LiCrAsO4 (Pnma) | r2SCAN | largest local spin magnetic moment μ$_{spin}$ 3.690 Bohr magnetons
GaAs (P4/mmm) | PET-MAD-S 1.6 (machine-learned potential) | formation enthalpy 0.31 eV atom⁻¹; vs observed: GaAs (zincblende, F-43m): formation enthalpy -74 kJ/mol